DFT results

Q: What does DFT (PBEsol) give for tetragonal NaCuB2Te4 [I422]?
A: The heat of formation is 0.20 eV atom⁻¹.

Task: estimate the DFT-LDA result for cubic PtCoGe [F-43m] (remark: doubtful: it includes the strain energy of another functional's geometry).
Answer: heat of formation -0.20 eV atom⁻¹

Task: estimate the MACE-MPA-0+D3(BJ) (machine-learned potential) result for rhombohedral YAlO3 [R3m].
Answer: heat of formation -3.11 eV atom⁻¹
Measurements on YAlO3 (perovskite, Pnma) find a formation enthalpy of -1813.4 kJ/mol (298 K).

Q: What does AM05 give for orthorhombic SnGe2O6 [C222]?
A: The heat of formation is -1.34 eV atom⁻¹.

Q: What does PET-OMat-S (machine-learned potential) give for W2MoReS8 [Pm] (remark: doubtful: it includes the strain energy of another functional's geometry)?
A: The heat of formation is -0.60 eV atom⁻¹.

Q: What does r2SCAN meta-GGA give for tetragonal SnPb2CGe2 [I-4m2]?
A: The heat of formation is 0.66 eV atom⁻¹.

Q: What does DFT (PBEsol) give for Hg2TeS [Ima2]?
A: The heat of formation is 0.09 eV atom⁻¹.

Q: What does optB88-vdW give for trigonal Si2CGe [P3m1] (remark: doubtful: it includes the strain energy of another functional's geometry)?
A: The heat of formation is 0.35 eV atom⁻¹.

Q: What does WC give for tetragonal BiTaO4 [I4_1/a] (remark: doubtful: it includes the strain energy of another functional's geometry)?
A: The heat of formation is -2.29 eV atom⁻¹.

Task: estimate the PET-OMat-S (machine-learned potential) result for FeNiSbBr [P3m1] (remark: doubtful: it relaxed to a cell whose proportions differ from the given one's by over 8%).
Answer: heat of formation 0.13 eV atom⁻¹

Task: estimate the DFT (PBEsol) result for rhombohedral Hf2Zr2C3N [R-3m].
Answer: heat of formation -1.26 eV atom⁻¹

Q: What does PET-MAD-S 1.6 (machine-learned potential) give for tetragonal TiRu2Cu [P4/mmm]?
A: The heat of formation is -0.18 eV atom⁻¹.

Q: What does PET-OMAD-S (machine-learned potential) give for trigonal CaMg2PBi [P3m1]?
A: The heat of formation is -0.72 eV atom⁻¹.

Q: What does r2SCAN meta-GGA give for a nanosheet of InTe?
A: The heat of formation is -0.46 eV atom⁻¹.

Task: estimate the DFT (PBE) result for CaTiCo10 [P6/mmm] (remark: doubtful).
Answer: heat of formation 0.07 eV atom⁻¹

Task: estimate the DFT-LDA result for trigonal GaBSb2 [P3m1].
Answer: heat of formation 0.31 eV atom⁻¹

Task: estimate the DFT-LDA result for trigonal Mo2TiS5Se [P3m1] (remark: doubtful: it includes the strain energy of another functional's geometry).
Answer: heat of formation -1.18 eV atom⁻¹

Q: What does DFT (PBEsol) give for cubic GeHfO3 [Pm-3m]?
A: The heat of formation is -2.14 eV atom⁻¹.

Q: What does PET-OMat-S (machine-learned potential) give for triclinic ordered Ta0.5Nb0.5P [P1]?
A: The heat of formation is -0.95 eV atom⁻¹.

Q: What does DFT (PBE) give for tetragonal TaNb2SbO10 [P4mm] (remark: doubtful: it includes the strain energy of another functional's geometry)?
A: The heat of formation is -2.19 eV atom⁻¹.

Q: What does DFT (PBE) give for tetragonal ordered SrZr0.5Ti0.5O3 [P4/mmm]?
A: The heat of formation is -3.20 eV atom⁻¹.

Task: estimate the MACE-MPA-0+D3(BJ) (machine-learned potential) result for TiGeO4 [P63mc].
Answer: heat of formation -2.40 eV atom⁻¹

Task: estimate the DFT (PBE) result for LiRuCd2 [Fm-3m].
Answer: heat of formation 0.09 eV atom⁻¹

Q: What does DFT (PBEsol) give for monoclinic In4AlN3Sb2 [Cm]?
A: The heat of formation is -0.09 eV atom⁻¹.

Q: What does r2SCAN meta-GGA give for Ti3C2 MXene [P6_3/mmc]?
A: The heat of formation is -0.86 eV atom⁻¹.

Task: estimate the DFT (PBE) result for orthorhombic WNbGe2Si2 [Amm2].
Answer: heat of formation -0.24 eV atom⁻¹

Task: estimate the PBE+D3(BJ) result for beta-In2Se3 [R-3m].
Answer: heat of formation -0.49 eV atom⁻¹
As measured, In2Se3 (hexagonal) has a formation enthalpy of -326.4 kJ/mol (298 K).

Task: estimate the DFT (PBE) result for PrCo6Cu3In2 [P63/mmc].
Answer: heat of formation 0.01 eV atom⁻¹

Q: What does PBE+D3(BJ) give for trigonal In2B2N3P [P3m1]?
A: The heat of formation is 0.29 eV atom⁻¹.

Task: estimate the DFT (PBEsol) result for triclinic LiBiV4O12 [P-1].
Answer: heat of formation -2.25 eV atom⁻¹

Q: What does DFT (PBE) give for zinc blende HfC?
A: The heat of formation is -0.36 eV atom⁻¹.
In the lab, HfC (Fm-3m) shows a formation enthalpy of -54.2 kcal/mol (298 K).

Q: What does SCAN give for tetragonal Zr4CAs4 [I4/mmm] (remark: doubtful: it includes the strain energy of another functional's geometry)?
A: The heat of formation is -0.53 eV atom⁻¹.